A (110)-oriented surface of chalcopyrite As$_2$SnZn (thickness t = 6.2 Å) was studied in MACE-MPA-0 (machine-learned potential), where its surface energy σ equals 0.51 J/m2.
A S-for-N substitution (SN) in sinoite (N$_2$OSi$_2$) (substituted fraction x = 1/12) was studied in MACE-MPA-0 (machine-learned potential), where its substitutional energy equals 3.44 eV.